DFT results

[DFT (r2SCAN)] ReSi2O6 (P-31m): magnetic moment per atom = 0.0 μB/atom
[r2SCAN+rVV10] Ag2ZnSb (P-3m1): magnetic moment per atom = 0.0 μB/atom
[hybrid DFT (HSE06)] Si2O3F2 (P6mm): calculated band gap = 7.5 eV
[DFT (r2SCAN)] ScGe3N5 (P21/m): calculated band gap = 1.3 eV
[DFT (r2SCAN)] Y2WMoN6 (Fm-3m): ρ_calc = 7.39 g/cc, ΔE vs. competing phases = 286 meV/atom, cohesive energy E_c = 5.94 eV/atom, density of states at the Fermi energy = 0.27 per eV per atom
[r2SCAN+rVV10] ScSiBi4 (P-1): ρ_calc = 8.79 g/cc, ΔE vs. competing phases = 70 meV/atom, cohesive energy E_c = 3.43 eV/atom, density of states at the Fermi energy = 0.50 per eV per atom
[r2SCAN+rVV10] CrHfTiO7 (P-3): ρ_calc = 5.10 g/cc, ΔE vs. competing phases = 29 meV/atom, cohesive energy E_c = 6.35 eV/atom
[r2SCAN+U] K4AgCuGeF12 (I41md): ρ_calc = 3.47 g/cc, ΔE vs. competing phases = 25 meV/atom
[r2SCAN+rVV10] Zr2SnSe5 (P3m1): incompressibility = 29 GPa
[DD-RSH-CAM with spin-orbit coupling] HgZn2Te3 (Cc): calculated band gap = 1.5 eV
[DFT (r2SCAN)] Cs2BeO2 (I4/mmm): volume = 24 Å³ per atom
[DFT (r2SCAN)] Ba2CoO4 (P2_1/c): G = 31 GPa, E = 81 GPa
[r2SCAN+U] NiGe2O5 (P1): maximum atomic magnetic moment μ_max = 1.69 μ_B, saturation magnetization = 0.00 T, min(E_non-FM) − E_FM = -3 meV per magnetic atom
[DFT (r2SCAN)] K6Os3Nb3O12(BO3)4 (C2/m): magnetic moment per atom = 0.0 μB/atom
[r2SCAN+rVV10] Cu4AuPO4 (I-4): formation energy per atom = -0.9 eV/atom
[DFT (r2SCAN)] Be2AlCN (P3m1): volume = 7 Å³ per atom